Crystal; Space group; Theory; Formation energy per atom [eV atom⁻¹]; experiment
Ra2SrBr6; I4/mmm; r²SCAN+rVV10; -2.45; -
ReScSi; P-62m; r²SCAN; -0.64; -
AlMg2Si3; P4/mmm; r²SCAN; 0.22; -
HgI2; Cmc2_1; HSE06+D3; -0.34; formation enthalpy -24.6 kcal/mol (yellow, 298 K)
Hg4YRb; P6/mmm; r²SCAN; -0.36; -
Y2TeF4; R-3m; r²SCAN; -3.77; -
BiRb; P4/mmm; vdW-DF-cx; -0.33; -
IrLuGe2; Cmcm; r²SCAN; -0.68; -
NaAgTe6; R-3m; r²SCAN+rVV10; -0.08; -
Sr(OCN)2; Fdd2; r²SCAN; -1.25; -
La2BI2; P-3m1; GGA-PBE; -0.76; -
K2NiF4; I4/mmm; r²SCAN+U; -2.77; -